Q: What does HSE06 give for a two-dimensional crystal of silver(I) bromide?
A: The electron affinity χ is 4.14 eV.

Q: What does PET-OMAD-S (machine-learned potential) give for trigonal SnSi₂C₃ (P3m1, trigonal)?
A: The mean atomic volume is 12.5 Å³/atom.

Q: What does PW91 give for hexagonal SnSi₂ (P6/mmm, hexagonal)?
A: The computed E_g is 0.00 eV.

Task: estimate the SevenNet-l3i5 (machine-learned potential) result for Sn2GeSi5 (Pm).
Answer: mean atomic volume 24.2 Å³/atom

Task: estimate the r²SCAN result for rhombohedral Zn₆SSe₅ (R3, rhombohedral).
Answer: bulk modulus B 67 GPa

Task: estimate the r2SCAN+rVV10 result for B2 MgPd.
Answer: N(E) within ~0.2 eV of E_F 0.413 states/eV per atom

Task: estimate the LDA result for a two-dimensional crystal of BiSbS₃ (remark: without LO-TO splitting).
Answer: top zone-centre optical mode 282 cm^-1

Task: estimate the r²SCAN result for CoAuCuIn (F-43m) (-3.6% biaxial strain in the (110) plane).
Answer: magnetic moment per atom 0.37 μB per atom

Task: estimate the GGA-PBE result for monoclinic ordered NaCl₀.₆I₀.₄ (C2/m, monoclinic) (remark: doubtful).
Answer: directional harmonic mean hole mass ⟨1/m_h*⟩⁻¹ 1.130 m_0

Task: estimate the rev-vdW-DF2 result for beta-H₂NiO₂ (+0.75% biaxial strain in the (0001) plane).
Answer: lattice strain Δd/d_0 of the (0001) planes -0.627 %

Q: What does SevenNet-0 (machine-learned potential) give for monoclinic Ni₃GeSi₂ (Pm, monoclinic)?
A: The Hill-averaged shear modulus G_H is 32.79 GPa, the Young's modulus E in the Hill approximation is 92.63 GPa, the polycrystalline Poisson's ratio ν (Hill average) is 0.413, the longitudinal sound speed in the polycrystalline material is 5.662 km/s, the polycrystalline transverse sound velocity is 2.183 km/s and the elastic Debye temperature θ_D is 319.6 K.

Task: estimate the GW (G₀W₀@PBE) result for triclinic cesium strontium bromide (P1, triclinic) (at 2 GPa).
Answer: computed E_g 6.39 eV

Task: estimate the PET-OMat-S (machine-learned potential) result for tetragonal zirconium dioxide (-0.5% uniaxial strain along [110]).
Answer: lowest q = 0 optical phonon frequency ν_opt (minus sign if imaginary) 93.55 cm^-1

Q: What does GGA-PBEsol give for monoclinic ZrTi₃Mo₄Si₈ (C2, monoclinic) (-0.75% uniaxial strain along [100])?
A: The mean atomic volume is 14.9 Å³/atom.

Q: What does MACE-MPA-0+D3(BJ) (machine-learned potential) give for trigonal In₃GaAl₂N₆ (P3m1, trigonal) (-3% uniaxial strain along [0001])?
A: The strain energy per atom is 8.188 meV atom⁻¹ and the uniaxial stress (tension positive) is -6.332 GPa.

Task: estimate the GGA-PBEsol result for a two-dimensional crystal of aluminum monoselenide (-0.75% uniaxial strain along a shortest lattice vector).
Answer: computed E_g 1.61 eV

Task: estimate the r²SCAN result for a sheet of V2Se3Te (+2.4% biaxial strain in its plane).
Answer: largest single-site spin moment (m_max) 1.263 μB

Q: What does GGA-PBE give for Cu3VO4 (I-42m) (+3% uniaxial strain along [100])?
A: The lattice parameter c is 8.967 angstrom, the crystallographic density D_x is 5.324 g/cm3, the average distance from each atom to its closest neighbor is 1.876 angstrom, the shortest V–X distance (X in the first shell) is 1.778 angstrom, the longest V–X distance (X = first-shell neighbor) is 1.778 angstrom and the average transverse strain is -1.512 %.

Q: What does GGA-PBEsol give for cubic TiPtSi (F4̄3m, cubic)?
A: The lowest q = 0 optical phonon frequency ν_opt (minus sign if imaginary) is 258.4 cm^-1, the average electronic part of the relative permittivity is 17.94, the polarization-averaged long-wavelength refractive index is 4.236 and the n_e − n_o is 0.000.

Task: estimate the GGA-PBEsol result for tetragonal ordered Hf₀.₈Ti₀.₂N (I4/mmm, tetragonal).
Answer: crystallographic density D_x 12.56 g/cm3, average distance from each atom to its closest neighbor 2.187 angstrom, lattice parameter a 3.142 angstrom, lattice parameter c 22.27 angstrom and average Ti-site bond length (6 nearest neighbors) 2.211 angstrom

Q: What does GGA-PBE give for orthorhombic Mg₇SiN₆ (Ibam, orthorhombic) (+1.6% biaxial strain in the (001) plane, other dimensions held)?
A: The strain energy per atom is 5.507 meV atom⁻¹ and the average in-plane normal stress (+ tensile, − compressive) is 4.748 GPa.

Q: What does vdW-DF-C09 give for monoclinic TiPtSe₄ (P2/m, monoclinic) (on the lattice of TiPtS4) (remark: doubtful)?
A: The N(E) within ~0.2 eV of E_F is 0.263 states/eV per atom.

Q: What does GGA-PBE give for hexagonal Mn₂CuCoGe₂ (P6̄m2, hexagonal) (-0.8% uniaxial strain along [1-100])?
A: The N(E) within ~0.2 eV of E_F is 0.719 states/eV per atom, the spin polarisation near the Fermi level is -16.14 %, the largest single-site spin moment (m_max) is 2.868 μB, the strain energy per atom is 0.510 meV atom⁻¹ and the uniaxial stress (tension positive) is -1.359 GPa.

Task: estimate the GLLB-SC result for rhombohedral BaSnTe₂ (R3̄m, rhombohedral).
Answer: electron effective mass m* 0.24 m_0